Computed values

Calculations on IrH2Cl6 [C2/c] with r2SCAN+rVV10 shifted to the HSE06 gap yield an index of refraction at 589 nm for light polarized 36° from the c-axis of 1.82, a RI at 589 nm (along b) of 2.00 and a n (λ = 589 nm, E at 28° to a) of 2.50.
With r2SCAN, we obtain for monoclinic Ir2Ca2P [C2/c] a density of states at the Fermi energy of 0.29 per eV per atom.
Calculations on Sr6Bi2PN [P21/c] with r2SCAN+rVV10 shifted to the HSE06 gap yield a calculated E_onset − E_g of 0.10 eV, an energy at which direct absorption first reaches 10 per micrometre of 2.09 eV, a coefficient of direct absorption for 589 nm light of 10 per μm and an ideal PCE at 0.5 μm absorber thickness (direct transitions only) of 29.5 %.
Calculations on orthorhombic CoMn2Si [Pmmm] with r2SCAN yield a Mn 3d orbital occupancy per atom of 5.8, an occupied Mn 3d band centre relative to E_F of -3.06 eV, a Co 3d orbital occupancy per atom of 7.9, an occupied Co 3d band centre relative to E_F of -2.65 eV, a Si 3p orbital occupancy per atom of 3.2 and an occupied Si 3p band centre relative to E_F of -4.67 eV.
With r2SCAN, we obtain for monoclinic CuZnS2O8 [P21/c] an elastic constant C46 of -2.3 GPa.
Calculations on orthorhombic KIO2Cl2 [Cmcm] with r2SCAN+rVV10 yield an energy spacing of the two uppermost valence bands of 0.00 eV.
With r2SCAN, we obtain for rhombohedral Co15Cr2Y2 [R-3m] a calculated E_g of 0.00 eV.
With r2SCAN, we obtain for monoclinic InPt2Eu2 [C2/c] a net magnetization of 2.81 μ_B/atom.
Calculations on monoclinic V2NaSbO8 [C2/m] with r2SCAN yield an O 2p orbital occupancy per atom of 4.8 and a normalized first moment of the occupied O 2p projected density of states about the VBM of -2.13 eV.
Calculations on orthorhombic La3As2Te [Immm] with r2SCAN+rVV10 yield a density of states at the Fermi energy of 0.33 per eV per atom.
Calculations on orthorhombic V2Cr2InTe8 [Imm2] with r2SCAN+rVV10 yield an In 5s orbital occupancy per atom of 1.1, an occupied In 5s band centre relative to E_F of -6.60 eV, an In 5p orbital occupancy per atom of 1.8, a Cr 3d orbital occupancy per atom of 4.9, an occupied Cr 3d band centre relative to E_F of -2.13 eV and a V 3d orbital occupancy per atom of 3.8.
Calculations on orthorhombic RuRb3O3 [Cmcm] with r2SCAN yield an average partial charge on rubidium by Bader partitioning of 0.82 e, an average partial charge on ruthenium by Bader partitioning of 0.98 e and an average partial charge on oxygen by Bader partitioning of -1.14 e.
With r2SCAN+U+rVV10 shifted to the HSE06 gap, we obtain for monoclinic chromium pentafluoride [C2/c] an index of refraction at 589 nm for light polarized 42° from the c-axis of 1.81, a RI at 589 nm (along b) of 2.09 and a n (λ = 589 nm, E at 22° to a) of 2.13.
Calculations on tetragonal RuSrPH [P4/nmm] with r2SCAN yield a heat of formation of -0.94 eV/atom.
Calculations on monoclinic PaIn2KCl8 [P2/m] with r2SCAN+rVV10 yield a nearest-neighbour Pa–Cl distance of 2.52 Å, a nearest-neighbour In–Cl distance of 2.79 Å and a nearest-neighbour K–Cl distance of 3.09 Å.
With r2SCAN+rVV10, we obtain for In2TaNb2S6 [R32] a ρλ figure of merit along the worst transport axis of 449 ×10⁻¹⁶ Ω m².